bare Mo(110) versus amorphous Si2N2O with 1.7 NH2, 3.4 OH and 3.4 NH per nm², initial uptake of bis(ethylbenzene)molybdenum with no inhibitor, precursor at 10 Pa
functional: transition-state theory on optB88-vdW//r²SCAN+rVV10 (no better than guessing on published processes)
remark: r2SCAN+rVV10 missed its lab check on sticking probabilities; first steps on ideal surfaces, not a film's selectivity; one patch of a glass that a learned potential made; the limits are for a further step that takes 1 s or no time; the slab has a lower form; this approach missed its lab check on selectivity; uptake on Mo(110) may be too high; uptake on Si2N2O is rough
lower bound on log10 of the ratio of uptake rates, Mo(110) to Si2N2O, at 150 °C: 8.5
lower bound on log10 of the ratio of uptake rates, Mo(110) to Si2N2O, at 250 °C: 8.1
lower bound on log10 of the ratio of uptake rates, Mo(110) to Si2N2O, at 350 °C: 7.7
upper end of the range of log10(rate on Mo(110) / rate on Si2N2O) for uptake at 150 °C: 14.4
upper end of the range of log10(rate on Mo(110) / rate on Si2N2O) for uptake at 250 °C: 15.2
upper end of the range of log10(rate on Mo(110) / rate on Si2N2O) for uptake at 350 °C: 15.8